Simulation summary

Crystal	System	Method	Remark	+2/0 CTL relative to the In0.5Ga0.5As VBM [eV]
As vacancy with added F near the interface of Al2O3 on cation-terminated In0.5Ga0.5As(001)	7.9 Å into the In0.5Ga0.5As from interface 1, the upper cation-terminated (001) face of In0.5Ga0.5As against Al2O3	TASK	one site in one model; the same calculation in HSE06 missed its lab check	0.13